## Mg5Au6Ga (space group Immm)
MACE-MPA-0 (machine-learned potential) results
remark: without LO-TO splitting
highest Γ-point phonon frequency: 252 cm-1

## BaPt2CuGa4 (space group R-3m)
PET-OMAD-S (machine-learned potential) results
remark: without LO-TO splitting
highest Γ-point phonon frequency: 188 cm-1

## BaGaTaO5 (space group C2/c)
SevenNet-l3i5 (machine-learned potential) results
remark: without LO-TO splitting
highest Γ-point phonon frequency: 853 cm-1

## ordered Hg0.25Zn0.75S0.25Te0.75 (space group Amm2)
GGA-PBEsol results
remark: without LO-TO splitting
highest Γ-point phonon frequency: 277 cm-1

## AgInSn (space group R3m)
GGA-PBEsol results
remark: without LO-TO splitting
highest Γ-point phonon frequency: 126 cm-1

## CuPtSb (space group Cmce)
MACE-MPA-0 (machine-learned potential) results
remark: without LO-TO splitting
highest Γ-point phonon frequency: 193 cm-1

## SrAuZnSi2 (space group I-4m2)
GGA-PBEsol results
remark: without LO-TO splitting
highest Γ-point phonon frequency: 407 cm-1

## Ti2NbPd8 (space group C2/m)
GGA-PBEsol results
remark: without LO-TO splitting
highest Γ-point phonon frequency: 257 cm-1

## NaLiZnSe2 (space group C2/m)
SevenNet-0 (machine-learned potential) results
remark: without LO-TO splitting
highest Γ-point phonon frequency: 327 cm-1

## ScPdP (space group P-62m)
PET-OMAD-S (machine-learned potential) results
remark: without LO-TO splitting
highest Γ-point phonon frequency: 337 cm-1

## ordered Mg0.4Zn0.6S0.2Te0.8 (space group R3m)
LDA results
remark: without LO-TO splitting
highest Γ-point phonon frequency: 368 cm-1

## W6Ni7 (space group R-3m)
SevenNet-0 (machine-learned potential) results
remark: without LO-TO splitting
highest Γ-point phonon frequency: 393 cm-1

## SrLaAgSTe2 (space group Cmcm)
PET-MAD-S 1.6+D3(BJ) (machine-learned potential) results
remark: without LO-TO splitting
highest Γ-point phonon frequency: 252 cm-1

## CaCuAs (space group P-62m)
GGA-PBEsol results
remark: without LO-TO splitting
highest Γ-point phonon frequency: 282 cm-1

## Cs2TlCl5 (space group I4mm)
GGA-PBEsol results
remark: without LO-TO splitting
highest Γ-point phonon frequency: 275 cm-1

## HfNi2Si2 (space group P4/nmm)
PET-OMat-S (machine-learned potential) results
remark: without LO-TO splitting
highest Γ-point phonon frequency: 446 cm-1